DFT results

* K3Na6As2P (space group Immm): HSE03 calculated minimum vertical band gap 1.178 eV
* CaHgZn2Te4 (space group I-4): DFT-PBEsol calculated minimum vertical band gap 0.754 eV
* In5AlN6 (space group Pmm2): r²SCAN0 calculated minimum vertical band gap 1.844 eV
* Ga2AlTe3 (space group C2/m), +2.4% uniaxial strain along [010]: HSE06+D3(BJ) calculated minimum vertical band gap 1.758 eV
* Cd3STe2 (space group Imm2): DFT-PBEsol calculated minimum vertical band gap 0.486 eV
* BaSrMgAs2 (space group Cmc21), at 2 GPa: HISS+SOC calculated minimum vertical band gap 1.853 eV
* Zn4VPN6 (space group Cm): DFT-r2SCAN calculated minimum vertical band gap 1.791 eV
* Na2LiSbSe4 (space group I-4), on the lattice of Na2LiPSe4: DFT-HSE06 calculated minimum vertical band gap 2.168 eV
* CsAcF4 (space group P4/mmm), +3% uniaxial strain along [001]: rSCAN calculated minimum vertical band gap 6.841 eV
* PbBr3 (space group C2/m): HLE16 calculated minimum vertical band gap 2.124 eV
* Hg2SnSiP4 (space group I-4): DFT (LDA) calculated minimum vertical band gap 0.468 eV
* SiGe (space group P-6m2), -0.5% biaxial strain in the (0001) plane: GLLB-SC calculated minimum vertical band gap 0.964 eV
* GeSiO4 (space group Cmmm), -3% biaxial strain in the (001) plane: DFT-HSE06 calculated minimum vertical band gap 5.771 eV
* NaSnBr3 (space group Cmc21), +1.5% biaxial strain in the (010) plane, other dimensions held: LC-ωPBE calculated minimum vertical band gap 7.611 eV
* AlNbO4 (aluminium niobate) (space group P2/c), +1% biaxial strain in the (100) plane: DFT-HSE06 calculated minimum vertical band gap 4.830 eV
* Cs2SeF2Cl4 (space group I4/mmm): DFT-HSE06 calculated minimum vertical band gap 3.792 eV, hole eff. mass (directional harmonic avg.) 2.029 m_e
* In2Ga3As3P2 (space group R3m): DFT-PBEsol (remark: doubtful: the gap is so narrow that the bands may be crossed or inverted) calculated minimum vertical band gap 0.026 eV
* HfTiGe2O8 (space group I-4): LDA+U calculated minimum vertical band gap 2.953 eV
* InGa2P2As (space group I-4m2), at 1.5 GPa: GW (G0W0 from r²SCAN) calculated minimum vertical band gap 1.792 eV
* CsInMo2O8 (space group P-3m1): DD-RSH-CAM calculated minimum vertical band gap 8.415 eV
* Ba2HfZrO6 (space group Fm-3m), at 5 GPa: MS1 calculated minimum vertical band gap 3.858 eV
* InGa2P2Sb (space group Imm2), -0.75% uniaxial strain along [010]: DD-PBE0 calculated minimum vertical band gap 0.546 eV
* CdZn5S4Se2 (space group P3m1), +1.12% shear strain between [11-20] and [1-100]: DFT-PBEsol calculated minimum vertical band gap 0.738 eV
* AgAlSiSe4 (space group I-4), -2% uniaxial strain along [001]: DFT-HSE06 calculated minimum vertical band gap 3.231 eV